DFT results

Sn₃TeSe₂ in Immm was studied in r2SCAN+rVV10, where its average Bader charge of Sn equals 0.84 e, its average Bader charge of Te equals -0.70 e and its average Bader charge of Se equals -0.91 e. Within r2SCAN, Sr(NO₃)₂ in Pa3̄ is found to have a principal component of the electric field gradient at the strontium site of -2.38 ×10²¹ V/m², a Sr-site field-gradient asymmetry parameter of 0.00, a Sr quadrupolar coupling constant CQ (absolute value) of 17.6 MHz, a highest nuclear quadrupole resonance frequency of strontium of 2.93 MHz, a principal component of the electric field gradient at the nitrogen site of -0.45 ×10²¹ V/m² and a N-site field-gradient asymmetry parameter of 0.00. Na₆CdF₁₂ in R3̄ was studied in r2SCAN, where its ΔEf equals -2.22 eV/atom. CaAgSbTe₃ in P2₁/m was studied in r2SCAN shifted to the HSE06 gap+SOC, where its long-wavelength index of refraction equals 3.87, its ε_inf equals 15.0, its n(589 nm) equals 4.98, its optical anisotropy Δn in the long-wavelength limit equals 0.272, its birefringence Δn at 589 nm equals 0.893 and its direct absorption onset at α = 1 μm⁻¹ equals 1.14 eV.